Computed values

AgAlSnS4 in I-4, +0.8% biaxial strain in the (001) plane; PBEsol (remark: without LO-TO splitting); highest zone-center phonon 441 cm-1
Mn$_{3}$Ga in Fm$\bar{3}$m; MACE-MPA-0 (machine-learned potential) (remark: not the ground state; without LO-TO splitting); highest zone-center phonon 224 cm-1